Calculated properties

Task: estimate the PBEsol ΔSCF on r2SCAN+rVV10 geometries result for an O atom (bonded to H and O; donating an H bond to O) of intact adsorbed H2O2 on clean monoclinic HfO2(001) slab (adsorption density 0.95 nm⁻²) (remark: its lab check passed, but had no case like this; the surface is metastable, as it has a lower form; at best metastable, as a reacted form is lower; a bond of the surface opens; less sure, as electrons probably drifted into a level that the hole pulls down).
Answer: O 1s core ionization energy (relative to the vacuum level of the surface with no adsorbate, calibrated using one experimental peak) 539.16 eV and O 1s core-level shift with respect to the substrate line 2.97 eV